Calculated properties

A neutral Pb atom on Ge's site in H-covered Ge(001)-2×1 (1.28 nm² cell) was studied in rev-vdW-DF2//r2SCAN+rVV10 (remark: r2SCAN+rVV10 missed its lab check), where its ΔE(9→6), negative when favorable equals -0.02 eV. Within r2SCAN+rVV10, a neutral Pb atom on Si's site in strained Si(001)-2x1:H (+3.0% in-plane, negative for compression) (in-plane supercell area 2.51 nm²) (remark: this method missed its lab check) is found to have a ΔE(9→6), negative when favorable of -0.02 eV.